Simulation summary

formula	space group	case	functional	remark	result
Zn_i in amorphous Si4O5N2	-	q = +2, midgap Fermi level, mean over the most stable site in each supercell	r2SCAN+rVV10 on r2SCAN geometries	not checked against measurements; a learned potential made the glass	insertion energy relative to bulk Zn 2.14 eV; E_sol (ref. free Zn atom) 0.45 eV
Rh_i in amorphous Ti37Al27C36	-	relaxation started from the biggest holes in the network, averaged over sites	PBEsol on r2SCAN geometries	not checked against measurements; a learned potential made the glass	insertion energy relative to bulk Rh -1.45 eV
ZrO2 in non-crystalline form	-	one H2 molecule, lowest-energy site in one cell, centered 2.21 Å from the nearest atom of the pristine glass, shortest contact H–O 2.28 Å	r2SCAN+rVV10	not checked against measurements; a learned potential made the glass; bonds of the glass change; for the intact gas, which may also react with the glass	incorporation energy relative to the isolated gas species (negative if bound) 0.25 eV; vibrational zero-point contribution to the solution energy E_sol 0.16 eV
amorphous SiOₓ (x = 1.75) containing one interstitial Zn atom	-	q = +1, midgap Fermi level, mean over the most stable site in each supercell	PBEsol on r2SCAN geometries	not checked against measurements; the glass is a bond-switching model	insertion energy relative to bulk Zn 3.01 eV; E_sol (ref. free Zn atom) 1.43 eV
WC	P-6m2	O bound to the W vacancy, O next to 5 W and 1 C, host C displaced off the lattice sites, including the vacancy's formation, O taken from H2O with release of H2, removed W referred to the pure element	r2SCAN+rVV10 on rescaled r2SCAN geometries	not checked against measurements	solution energy without ZPE correction 6.68 eV; ZPE-corrected solution energy (ZPE from r2SCAN) 6.47 eV
ZrB2	P6/mmm	point defect Ru_B, element-rich limits at μi = μi(pure element) or where a vacancy formation energy reaches zero, other compounds neglected	PBEsol on r2SCAN geometries	not checked against measurements; may not be converged with the cell's size	E_sol(Ru), Zr-rich, μ_Ru = E_bulk(Ru) 4.30 eV; E_sol(Ru), B-rich, μ_Ru = E_bulk(Ru) 5.92 eV
an extra Ga atom in porous organosilicate glass (SiCOH) with two methyl groups to three Si	-	charge 0, mean over cells' lowest sites	r2SCAN+rVV10 on r2SCAN geometries	not checked against measurements; the glass is a bond-switching model	insertion energy relative to bulk Ga 2.45 eV; E_sol (ref. free Ga atom) -0.58 eV
hydrogenated amorphous silicon carbonitride (SiCN:H) with 21% H (modelled as Si46N32C26H28)	-	one Xe atom, at one cell's lowest site, centred 2.56 Å from the nearest atom of the undisturbed glass, closest contact Xe to H 2.65 Å	PBE0-D3(BJ) on r2SCAN+rVV10 geometries	not checked against measurements; the glass is a bond-switching model	incorporation energy relative to the isolated gas species (negative if bound) -0.46 eV
W	Im-3m	P trapped at a vacancy, P next to 14 W, including the vacancy's formation, P taken from P2 gas	r2SCAN+rVV10 on rescaled r2SCAN geometries	not checked against measurements	solution energy without ZPE correction 0.27 eV; ZPE-corrected solution energy (ZPE from r2SCAN) 0.27 eV
WSi2	I4/mmm	point defect Sn_W	RPBE on r2SCAN geometries	not checked against measurements; may not be converged with the cell's size	heat of solution of tin (references: bulk Sn and bulk W) 5.86 eV
hydrogenated a-SiCN containing 39 atom % H (Si36N22C28H54 supercell)	-	one He atom, lowest-energy site in one cell, centered 2.29 Å from the nearest atom of the pristine glass, shortest contact He–H 2.30 Å	PBE0-D3(BJ) on r2SCAN+rVV10 geometries	not checked against measurements; the glass is a bond-switching model	incorporation energy relative to the isolated gas species (negative if bound) -0.04 eV
F-doped silicon oxide (SiOF) with 7 at.% F (amorphous Si36F8O68 model)	-	one Kr atom, lowest-energy site in one cell, centered 3.07 Å from the nearest atom of the pristine glass, shortest contact Kr–F 3.13 Å	r2SCAN on r2SCAN+rVV10 geometries	not checked against measurements; the glass is a bond-switching model	incorporation energy relative to the isolated gas species (negative if bound) -0.06 eV
TiAl3	I4/mmm	Ga on Ti's site	optB86b-vdW on r2SCAN geometries	not checked against measurements	heat of solution of gallium (references: bulk Ga and bulk Ti) 2.36 eV
phosphosilicate glass (PSG) with P:Si = 1:8 (Si32P4O74 model)	-	one CO2 molecule, lowest-energy site in one cell, centered 2.98 Å from the nearest atom of the pristine glass, shortest contact C–O 2.97 Å	r2SCAN on r2SCAN+rVV10 geometries	not checked against measurements; the glass is a bond-switching model	incorporation energy relative to the isolated gas species (negative if bound) -0.21 eV
OSG (SiCOH) with one methyl group per three Si atoms (modeled as Si30C10O55H30)	-	one HF molecule, lowest-energy site in one cell, centered 2.27 Å from the nearest atom of the pristine glass, shortest contact H–O 1.67 Å	r2SCAN on r2SCAN+rVV10 geometries	not checked against measurements; the glass is a bond-switching model	incorporation energy relative to the isolated gas species (negative if bound) -0.41 eV
Mg_i in amorphous Si3N4	-	charge state 0, ground-state site in each structural model, averaged over models	r2SCAN+rVV10 on r2SCAN geometries	not checked against measurements; a learned potential made the glass; the guest binds to a flaw of the glass in some cells	insertion energy relative to bulk Mg -1.28 eV; E_sol (ref. free Mg atom) -3.09 eV